Computed values

Compound	Space group	Functional	Remark	ω_max(Γ) [cm-1]
AuGaTe₂	P3m1	PET-OMat-S (machine-learned potential)	without LO-TO splitting	184